Calculated properties

Janus SnSeS in P3m1 was studied in r2SCAN+rVV10, where its ρ_calc equals 5.15 g/cm^3, its ΔE vs. competing phases equals 14 meV atom⁻¹ and its E_coh equals 3.55 eV per atom. Within r2SCAN meta-GGA, CaOsSi in P4/nmm is found to have a ρ_calc of 7.07 g/cm^3, a ΔE vs. competing phases of -31 meV atom⁻¹, an E_coh of 5.50 eV per atom and a total DOS at the Fermi energy of 0.38 per eV per atom. Within r2SCAN meta-GGA, HoPd5Ge in P4/mmm is found to have a ρ_calc of 10.84 g/cm^3, a ΔE vs. competing phases of 107 meV atom⁻¹ and a total DOS at the Fermi energy of 0.19 per eV per atom. Within DFT-LDA, Nb6PdHg in Pm-3 is found to have a ρ_calc of 10.54 g/cm^3 and a total DOS at the Fermi energy of 1.50 per eV per atom.